{"formula": "SnNp2Rb2Se6", "sg": "C2/m, No. 12", "xc": "r2SCAN+rVV10", "hole effective mass along [010] [m0]": 3.1, "hole effective mass along [100] [m0]": 7.3}
{"formula": "C4H6CdO2S4", "sg": "C2/c", "xc": "r2SCAN+rVV10", "m_h at 2° to [001] [m0]": 1.8, "hole effective mass along [010] [m0]": 5.2, "m_h* (2° from a*) [m0]": 15}
{"formula": "SnRb2Cl2F2", "sg": "I4/mmm, No. 139", "xc": "r2SCAN+rVV10", "hole eff. mass (ab plane) [m0]": 0.34}
{"formula": "RaSeO3", "sg": "P21/m", "xc": "r2SCAN", "hole mass 7° off [10−1] [m0]": 1.6, "m_h* (22° from a*) [m0]": 2.0, "hole effective mass along [010] [m0]": 5.2}
{"formula": "UInLiCl6", "sg": "P-31c, No. 163", "xc": "r2SCAN+U", "hole eff. mass (ab plane) [m0]": 1.3, "hole effective mass along [001] [m0]": 1.7}
{"formula": "InScMnSe3", "sg": "Cmcm, No. 63", "xc": "r2SCAN+rVV10", "hole effective mass along [010] [m0]": 0.65, "hole effective mass along [001] [m0]": 0.73, "hole effective mass along [100] [m0]": 0.80}
{"formula": "RbK3Cd2H8", "sg": "P-3m1", "xc": "r2SCAN", "hole eff. mass (ab plane) [m0]": 3.9, "hole effective mass along [001] [m0]": 3.2}
{"formula": "MgFeTiO4", "sg": "P41", "xc": "r2SCAN+U", "hole effective mass along [001] [m0]": 19}
{"formula": "AlCuSeS", "sg": "Cc, No. 9", "xc": "r2SCAN", "m_h* (15° from a*) [m0]": 0.45, "hole effective mass along [010] [m0]": 1.5, "m_h at 15° to [001] [m0]": 2.8}
{"formula": "Cs2VO8P2", "sg": "Pnma, No. 62", "xc": "r2SCAN+U", "hole effective mass along [001] [m0]": 6.4, "hole effective mass along [010] [m0]": 11}
{"formula": "PaCs2OBr5", "sg": "I4mm, No. 107", "xc": "r2SCAN+rVV10", "hole eff. mass (ab plane) [m0]": 2.7, "hole effective mass along [001] [m0]": 1.5}
{"formula": "ReRb2Cs3O6", "sg": "C2/m, No. 12", "xc": "r2SCAN", "m*_h (∥ [101]) [m0]": 2.9, "m*_h (∥ [10−1]) [m0]": 12, "hole effective mass along [010] [m0]": 32}
{"formula": "C14H9Cl2NO", "sg": "P2_1, No. 4", "xc": "r2SCAN+rVV10", "hole effective mass at 12° from the a axis [m0]": 43}
{"formula": "Ir5Sr6O15", "sg": "R32, No. 155", "xc": "r2SCAN", "hole eff. mass (ab plane) [m0]": 14, "hole effective mass along [001] [m0]": 5.7}
{"formula": "SnPdNaO4", "sg": "Imma, No. 74", "xc": "r2SCAN", "hole effective mass along [100] [m0]": 3.4, "hole effective mass along [010] [m0]": 11, "hole effective mass along [001] [m0]": 21}
{"formula": "C11H11NO6", "sg": "P-1", "xc": "r2SCAN+rVV10", "hole mass 2° off [1−1−1] [m0]": 1.3, "hole mass 26° off [111] [m0]": 27}
{"formula": "Bi2CuCs5", "sg": "R-3m, No. 166", "xc": "r2SCAN+rVV10", "hole eff. mass (ab plane) [m0]": 1.2, "hole effective mass along [001] [m0]": 0.88}
{"formula": "Hf15BaO31", "sg": "P1, No. 1", "xc": "r2SCAN", "hole effective mass at 13° from the a axis [m0]": 2.2, "hole mass 14° off [01−1] [m0]": 11, "hole mass 15° off [011] [m0]": 16}
{"formula": "Na3TbAc2S6", "sg": "C2/m", "xc": "r2SCAN+rVV10", "m_h at 25° to [001] [m0]": 1.4, "hole effective mass along [010] [m0]": 2.6, "hole mass 10° off [101] [m0]": 3.1}
{"formula": "ordered Ba0.5Ca1.5Ge", "sg": "Pmc2_1, No. 26", "xc": "r2SCAN", "hole effective mass along [100] [m0]": 0.34, "hole effective mass along [001] [m0]": 1.1, "hole effective mass along [010] [m0]": 26}
{"formula": "CuOsF7", "sg": "Imma", "xc": "r2SCAN", "hole effective mass along [010] [m0]": 3.3, "hole effective mass along [001] [m0]": 7.3, "hole effective mass along [100] [m0]": 7.6}
{"formula": "Na3Tl2AcO6", "sg": "C2/m", "xc": "r2SCAN", "hole effective mass along [001] [m0]": 1.1, "hole effective mass along [010] [m0]": 1.2}
{"formula": "FeYBa2O5", "sg": "Cmc2_1, No. 36", "xc": "r2SCAN+U", "hole effective mass along [100] [m0]": 5.6, "hole effective mass along [010] [m0]": 36, "hole effective mass along [001] [m0]": 43}
{"formula": "Cu2YErO2S2", "sg": "P4mm, No. 99", "xc": "r2SCAN", "hole eff. mass (ab plane) [m0]": 0.90, "hole effective mass along [001] [m0]": 3.8}